## orthorhombic O<sub>4</sub>TiV (Cmmm, No. 65), neutral Ti-on-vanadium antisite (Ti<sub>V</sub>), biaxial ε<sub>∥</sub> = +1% on (001) ≡ {001}_tet, 24 atoms/cell
DFT (PBE) results
electronic DOS in a window of about ±0.4 eV centered on the Fermi energy: 0.333 states/eV per atom
spin polarisation near the Fermi level: 89.27 %
total magnetic moment per cell: 2.999 Bohr magnetons
maximum spin magnetic moment on a single atom: 1.131 Bohr magnetons